Calculations on the (Fe_{Ga} + Ge_{Ga}) complex in wurtzite GaN (charge 0, spin 2, about C1 symmetry, nucleus: Ga with 4 N at 1.92 to 1.96 Å, 3.15 Å from the atom with the most spin, the lower in isotropic coupling's size of 2 such) with DFT-HSE06 yield a quadrupole coupling eQVzz/h of ⁶⁹Ga of -9.13 MHz, a field-gradient asymmetry η of 0.29, a net spin on the atom (in its Voronoi cell) of 0.008 electrons, a net s spin on the atom (in its PAW sphere) of 0.002 electrons, a net p spin on the atom (in its PAW sphere) of 0.003 electrons and a net d spin on the atom (in its PAW sphere) of 0.003 electrons. Calculations on the (Ca_{Ga} + Vac_{O}) complex in monoclinic Ga2O3 (charge +3, spin 1, on the Ga site with 4 O at a mean 1.84 Å and the O site with 3 Ga at a mean 1.91 Å, about C1 symmetry, nucleus: Ga with 4 O at 1.81 to 1.91 Å, 1.91 Å from the atom with the most spin, mean of 2 alike) with DD-PBE0 on HSE06 geometries yield a quadrupole coupling eQVzz/h of ⁶⁹Ga of 32.3 MHz and a net spin on the atom (in its Voronoi cell) of -0.007 electrons.